Task: estimate the HSE06 on r²SCAN geometries result for an O atom (bonded to 3 In; 3.04 Å from the defect) at an O vacancy (charge 0; the missing O was bonded to 3 In; nearest metals In at 1.6 Å, In at 2.2 Å, In at 2.6 Å, In at 2.8 Å and Ga at 3.0 Å) in non-crystalline In-Ga oxide of metal composition In:Ga = 3:1 (remark: such values missed their lab check; a learned potential made the glass).
Answer: ¹⁷O quadrupole coupling constant (C_Q) 4.90 MHz

Task: estimate the LAK ΔSCF on r²SCAN geometries result for a metal with a share of the trapped electrons at an O vacancy holding one H (charge -1; with two electrons trapped on metals) in amorphous multicomponent oxide with In, Ga and Zn cations in a mole ratio of 3:2:1 (remark: not checked against measurements; a learned potential made the glass; without the cell's charged background, about 0.2 eV higher per unit of positive charge; most sites may ionize in a larger cell; some sites include a lasting rearrangement of the glass; most sites are probably less stable than at charge +1).
Answer: lowest In 3d chemical shift from the mean indium binding energy in the defect-free film (39 sites where the atom is indium) -1.02 eV, maximum ΔE_B(In 3d) over 39 In-occupied sites, referenced to the mean for In in the defect-free film -0.02 eV, mean In 3d core-level binding-energy shift over the 10 sites bonded to 3 O (relative to the In mean in the defect-free film) -0.47 eV, mean In 3d core-level binding-energy shift over the 14 sites bonded to 4 O (relative to the In mean in the defect-free film) -0.45 eV, In 3d core-level binding energy shift relative to the In average in the defect-free film, averaged over the 3 sites bonded to 4 O and 1 H -0.40 eV and mean In 3d core-level binding-energy shift over the 10 sites bonded to 5 O (relative to the In mean in the defect-free film) -0.50 eV

Task: estimate the optB88-vdW on rev-vdW-DF2 geometries result for an ordered monolayer of the carboxylic acid C11H5F17O2 (R-COOH → RCOO* + ½ H2, R = 1H,1H,2H,2H-perfluorodecyl) on clean Rh(111) single-crystal surface (packing density 2.3 molecules/nm², 1 per supercell) (remark: not checked against measurements).
Answer: reaction energy per molecule relative to the uncoated surface and gas-phase molecules (negative = favorable) -1.84 eV

Task: estimate the TASK result for W substituting for Hf near the interface of amorphous HfO2 on single-layer WSe2 (interface 1, depth 2.7 Å into a-HfO2, 7 oxygen neighbors) (remark: one site in one model; the same calculation in HSE06 missed its lab check).
Answer: U_eff (q = +1) 0.59 eV

Q: What does DLPNO-CCSD(T)/CBS//B3LYP-D4 plus ωB97M-V/SMD solvation give for the wet chemical oxidation of the In-As bond in InAs (cluster model In(OH)2(H2O)-AsH2) by aqueous H2O2 (multi-step oxidation in 1 M etchant, no added explicit water molecules) (remark: this method missed its lab check; includes the metal's uptake of water; the metal may hold too few waters)?
A: The free energy of the pre-reaction complex with respect to the isolated reactants at 25 °C is 6.8 kJ/mol, the Gibbs energy of the first transition state relative to the separated reactants (As-O forms, O-O breaks and H transfer, 25 °C) is 102.4 kJ/mol, the G(INT1) − G(separated reactants), intact bond, split oxidant, metal with no new group other than water, 25 °C is -228.9 kJ/mol, the ΔG_INT2 vs. infinitely separated reactants, intact bond and no new non-aqua ligand at the metal after oxidant scission, 25 °C is -253.9 kJ/mol, the ΔG(isolated reactants → TS3) at 25 °C with the In-O bond forming in TS3 is -241.3 kJ/mol and the Gibbs energy of the third intermediate relative to the separated reactants (with the bond whole and a new group other than water on the metal after the oxidant has split, 25 °C) is -255.7 kJ/mol.

Task: estimate the r²SCAN+rVV10 result for isopropanol on bare nickel(111) (molecular adsorption, coverage 1.20 nm⁻²).
Answer: E_def,surf 0.07 eV, adsorbate strain energy (distortion/interaction analysis) 0.04 eV, interaction energy of the strained adsorbate and surface in the distortion/interaction analysis -1.01 eV and E_c^nl contribution to E_ads -0.35 eV

Task: estimate the DFT (r2SCAN) result for an In atom (bonded to 5 O at 2.06 to 2.26 Å) in amorphous multicomponent oxide with In, Ga and Zn cations in a mole ratio of 1:4:1 (melt-quench model no. 5, without defects) (remark: such values missed their lab check, which had only other elements; a learned potential made the glass).
Answer: ¹¹⁵In quadrupole coupling C_Q (eQV_zz/h) 318 MHz and asymmetry parameter η of the electric field gradient tensor 0.42

Q: What does TASK give for a vacancy on the Ga site near the interface of Al2SiO5 and GaN (0001) (4.1 Å deep in GaN from interface 2, the N-polar (000-1) face of GaN in contact with Al2SiO5, 4-fold N coordinated) (remark: one site in one model; the defect moves or rebonds away from this site; not converged with the cell's size; the same calculation in HSE06 missed its lab check)?
A: The thermodynamic charge transition level ε(+3/+2) referenced to the GaN valence band maximum is 0.30 eV and the thermodynamic charge transition level ε(+2/0) referenced to the GaN valence band maximum is 0.29 eV.

Task: estimate the PBEsol on HSE06 geometries result for an As dangling bond (backed by two Ga and one In) with added F (charge -2; 0.7 Å into the amorphous Al2O3 from the interface; nearest its centre are As at 1.5 Å, F at 1.5 Å and Al at 1.5 Å) in a stack of Al2O3/In0.5Ga0.5As(110) (remark: atoms' shifts narrowly missed their lab check; one small model of the interface; the alloy is an ordered stand-in; the passivant doesn't stay bonded at the defect; the defect has rebonded away from its first site).
Answer: defect-induced initial-state Al 2p binding-energy shift for one atom 3.8 Å from the defect center (higher-valued of 2 site types at that distance) -0.54 eV, defect-induced initial-state ΔE_B(O 1s) for one atom at a distance of 3.9 Å from the defect center -0.77 eV, defect-induced initial-state ΔE_B(In 3d) for one atom at a distance of 4.0 Å from the defect center -0.38 eV, defect-induced initial-state ΔE_B(O 1s) for one atom at a distance of 4.1 Å from the defect center -0.93 eV, defect-induced initial-state ΔE_B(Al 2p) for one atom at a distance of 4.1 Å from the defect center -0.51 eV and defect-induced initial-state ΔE_B(Al 2p) for one atom at a distance of 4.2 Å from the defect center -0.60 eV

Q: What does hybrid DFT (HSE06) give for Fe replacing La in hexagonal lanthana (net magnetization 4 μB (q = -1), 3 μB (q = -2)) (remark: it has rearranged away from the named sites)?
A: The (2-/1-) thermodynamic transition level above the valence band edge is 4.41 eV and the (2-/1-) thermodynamic transition level below the conduction band edge is 0.83 eV.

Task: estimate the HSE06 ΔSCF on r²SCAN+rVV10 geometries result for a C atom (bonded to 2 O and C, and to O of the surface) of intact adsorbed CF3COOH on HfO2(-111) (monoclinic, clean surface) (at a coverage of 0.76/nm²) (remark: not checked against measurements; at best metastable, as a reacted form is lower; a bond of the surface opens).
Answer: C 1s binding energy shift relative to C bonded to 2 O and C in gas-phase CF3COOH -1.62 eV

Task: estimate the DFT (PBEsol) result for the band of the skeletal bend at CH bonded to two C and Ir (mixed with the symmetric Ir-C stretch of CH bonded to two C and Ir; the 4th highest in wavenumber of 4 such; 2 modes per cell) at the reacting site after the step RuCp2 → Ru(C5H5)* + C5H5* on bare Ir(111) (1.0 nm² cell) (remark: not checked against measurements; the product may have lower forms).
Answer: out-of-plane IR intensity per cell 0.0 km/mol

Task: estimate the DFT (r2SCAN) result for the complex formed by an O interstitial and an O interstitial in IGZO (InGaZnO4) (space group P2/m) (ordered-cation model, N↑ − N↓ equivalent to 1 μB at q = +1 and 0 μB at q = 0) (remark: one charge is never the lowest (negative U); the pair isn't bound at some charges; one charge would lose its carrier to a band).
Answer: generalised configuration coordinate offset ΔQ between the +1 and 0 charge states 4.11 amu^½ Å and peak atomic displacement for the +1/0 charge-state pair 0.63 Å

Task: estimate the HSE06-D3(BJ)//r²SCAN+rVV10 result for the ligand transfer Cl* + HCOOH → HCOO* + HCl, which hands HCOO to a top Ga atom (originally bonded to 3 N and 2 Cl) on GaN(0001), with three Cl for every four top Ga atoms (1.05 nm² cell) (remark: not checked against measurements; other bonds change too; the polar slab has an unscreened field; the product has a lower form).
Answer: ΔE_rxn (separated reactants → separated products) 0.56 eV

Task: estimate the PBE0-D3(BJ)//ωB97X-D3(BJ) result for gaseous RuH2Cl2 (remark: the singlet is spin-contaminated, so the true gap may be twice this).
Answer: singlet–triplet gap (E_S − E_T) 32.4 kJ/mol

Task: estimate the DFT (r2SCAN) result for tetragonal Hf0.5Zr0.5O2:Sr,Ta (P42/nmc, 6.25% Sr and 12.5% Ta relative to all cations) (relaxed lattice parameters and positions (zero stress), one Hf13Zr13Ta4Sr2O64 SQS, no configurational averaging) (remark: the same calculation in r2SCAN+rVV10 missed its lab check; the tetragonal cell is distorted, and is tetragonal only on average).
Answer: energy referenced to the polar Pca21 structure 7.2 meV per formula unit

Task: estimate the r²SCAN+rVV10 result for polar o-HfO2 co-doped on the cation sublattice with Y (6.25%) and W (3.12%) (no applied stress, one quasirandom Hf29Y2WO64 supercell, single-domain homogeneous reversal by way of the T phase (P4_2/nmc)) (remark: not checked against measurements).
Answer: polarization reversal barrier 64.3 meV per formula unit, energy difference between the reversed and initial states at fixed dopant positions -6.4 meV per formula unit and c-axis spontaneous polarization, half the polarization change on switching 53.1 μC cm⁻²

Task: estimate the r²SCAN+rVV10 result for a top Al atom (originally bonded to 3 F and 3 O) carrying 3 OH (the surface has 3 F fewer) on fluorinated α-Al2O3(0001), with 10.2 F per nm² (in a rebuilt form of the surface, 1.37 nm² cell) (remark: a state may be metastable; the surface has many rebuilt forms, and lower ones may exist).
Answer: Bader charge on Al 2.60 e, total Bader charge of the ligands -2.56 e, displacement of the Al atom toward the vacuum 0.08 Å, bond length from the Al atom to its nearest bonded surface atom 1.92 Å and N_b(Al–surface), remaining 3

Q: What does r²SCAN+rVV10 give for polar orthorhombic (Pca21) Hf0.5Zr0.5O2 with Tb on 6.25% of the cation sites and compensating vacancies on 1.56% of the O sites (stress-free, one quasi-random Hf15Zr15Tb2O63 cell, single domain, axis 1 the long one and 3 along the polarization as counted from fluorite) (remark: not checked against measurements)?
A: The piezoelectric coefficient e33 is -1.49 C/m², the piezoelectric coefficient e31 is -1.34 C/m², the piezoelectric coefficient e32 is -1.63 C/m², the piezoelectric coefficient e15 is -0.19 C/m² and the piezoelectric coefficient e24 is 0.65 C/m².

Q: What does hybrid DFT (HSE06) give for Cd replacing B in cubic boron arsenide (space group F-43m) (remark: not converged with the cell's size; not checked against measurements)?
A: The PL FWHM (300 K, electron capture, initial charge 0) is 0.25 eV.

Q: What does r²SCAN+rVV10 give for a zero-bias junction of FE Hf0.5Zr0.5O2(001) (Pca2_1) with Ti-terminated TiN(111) on both sides (8 cation planes thick, ordered alloy, rock-salt TiN strained to fit the film, abrupt single-domain model, polarization counted from cubic fluorite, with Y in place of all the outermost cations and 1/2 O removed for each outermost cation at its top interface, polarized away from the top interface) (remark: not checked against measurements; the film became distorted at an interface)?
A: The out-of-plane internal field E_int in the film (positive if parallel to the polarization) is -8.3 MV/cm.

Q: What does RPBE on r²SCAN geometries give for vacancy-mediated In diffusion in tantalum hemicarbide (Ta2C) (space group P-3m1) (substitutional on the Ta site, paired with a Ta vacancy, chemical potentials limited by the elemental phases or spontaneous vacancy formation, competing compounds neglected) (remark: the same calculation in r2SCAN missed its lab check; diffusion in real samples may be far faster)?
A: The diffusion activation energy at the equilibrium vacancy concentration under Ta-rich conditions is 8.04 eV and the diffusion activation energy at the equilibrium vacancy concentration under C-rich conditions is 7.05 eV.

Task: estimate the HSE06 on r²SCAN geometries result for an O atom (bonded to 2 In and 1 Zn; 2.67 Å from the defect) at an O vacancy holding two H (charge 0; as two H on metals; the missing O was bonded to 3 In and 1 Zn; nearest metals In at 2.0 Å, Zn at 2.1 Å, In at 2.2 Å, In at 2.3 Å and Zn at 3.6 Å) in amorphous multicomponent oxide with In, Ga and Zn cations in a mole ratio of 2:1:2 (remark: such values missed their lab check; a learned potential made the glass).
Answer: ¹⁷O quadrupole coupling constant (C_Q) 6.35 MHz

Task: estimate the DD-r²SCAN + one-dimensional multiphonon theory with HSE06 coupling result for the complex formed by a C interstitial and S replacing C in 4H-silicon carbide (space group P63mc) (hexagonal C site, spin moment 1 μB in charge state +1 and 0 μB in charge state 0, metastable in charge state 0) (remark: from an extrapolated curve; such values missed their lab check badly, and real capture can be far faster).
Answer: σ_p(T = 300 K) for direct multiphonon capture of a hole at a defect of charge 0 1.3e-20 cm²